hybrid DFT (HSE06) gives CO2 in Pbcn (remark: doubtful: it includes the strain energy of another functional's geometry) an energy relative to the Cmce phase of 2.47 meV atom⁻¹.